Sc3Cu4Si2 (P-62m) by r2SCAN → formation energy -0.54 eV atom⁻¹
C₁₅H₁₄N₂O (P1̄) by r²SCAN+SOC → magnitude of the valence-band spin splitting 0.00 meV, linear-in-k valence-band spin-splitting parameter 0.00 eV Å, conduction-band spin splitting Δc 0.00 meV, spin-splitting parameter α of the conduction band 0.00 eV Å
Ca3Ag2Sn4 (C2/m), 119Sn Mössbauer spectrum by r2SCAN → ⟨δ⟩ relative to CaSnO₃ or SnO₂ 2.03 mm/s
Al₂GeTe (I4̄2d) by r²SCAN+rVV10 → mh (∥ ab) 0.36 m₀, hole effective mass along the c axis 0.53 m₀
PaCeTe₄ (Imm2) by r²SCAN+rVV10 → theoretical VBM–CBM gap 0.00 eV
Os₂ScK₃O₉ (P3̄m1) by r2SCAN → magnetization M 0.00 μB/atom
NbMnO₃ (P1̄) by r²SCAN+U → second-order elastic constant C24 -17.5 GPa, second-order elastic constant C25 -6.5 GPa, second-order elastic constant C26 3.4 GPa, second-order elastic constant C34 -12.0 GPa, second-order elastic constant C35 -14.5 GPa, second-order elastic constant C36 -2.0 GPa
Ga8As7P (F-43m) by r2SCAN → density of states effective mass for electrons 0.066 m₀, CB effective density of states at room temperature 4.3e+17 cm^-3, energy separation to the next conduction band 0.22 eV, mh 0.37 m₀, density-of-states mass md* for holes 1.2 m₀, 300 K effective density of valence-band states NV 3.5e+19 cm^-3
MgScGe (P6̄2m) by r2SCAN → magnetization M 0.32 μB/atom
BaCoSe₂O₈ (R3̄) by r²SCAN+U → saturation magnetisation μ_0M_s 0.21 T
NaLaC₂O₆ (Pmc2₁) by r2SCAN → occupation n_2p per O atom 4.7, O 2p-band center vs. VBM (occupied states) -3.07 eV
CoSbTe₃ (Pnma) by HSE06 → theoretical min. direct gap 0.61 eV, theoretical band gap with SOC 0.13 eV, theoretical smallest same-k valence-to-conduction gap with SOC 0.51 eV